Calculated properties

1. Mo(110) (clean surface), surface Mo atom (bonded to 10 Mo, and to C of the adsorbate; level with the adsorbate-free surface's top heavy atom; one of 2 alike) beside the adsorbed product of the step Co(C5H5)(CO)* → Co(C5H5)* + CO* (earlier: CoCp(CO)2 dissociates at its bond to CO), 0.89 nm⁻² coverage: PBEsol ΔSCF on r2SCAN+rVV10 geometries (remark: its lab check passed, but had no case like this; the product may have lower forms) binding energy of the Mo 3d5/2 photoemission line (zero at the Fermi level, calibrated using one measured line) 227.70 eV, Mo 3d5/2 binding energy shift relative to the substrate peak -0.19 eV
2. electron-impact cracking of RhCl(NH2) gas to Rh(NH2)⁺ + Cl + 2e⁻: B2GP-PLYP-D3(BJ)//ωB97X-D3(BJ) (remark: not checked against measurements; a ground state's spin is unsure) thermochemical threshold at 0 K 10.93 eV
3. fragmentation of gaseous SnH(NH2) into SnH and NH2⁻ upon electron capture: CCSD(T)//ωB97X-D3(BJ) (remark: not checked against measurements) thermochemical threshold at 0 K 2.48 eV
4. the gas-phase dissociative electron attachment e⁻ + InMe(vinyl) → InMe⁻ + C2H3: r2SCAN-D4//ωB97X-D3(BJ) (remark: not checked against measurements) thermochemical threshold at 0 K 1.10 eV